## In2Ca2SrBa [P-3m1]
r²SCAN results
electrons per atom (filled shells, Ba 5p): 6.0
band centre from the Fermi level (filled shells, Ba 5p): -14.10 eV
electrons per atom (filled shells, In 5s): 1.7
band centre from the Fermi level (filled shells, In 5s): -5.01 eV
electrons per atom (filled shells, In 5p): 3.5
band centre from the Fermi level (filled shells, In 5p): -0.85 eV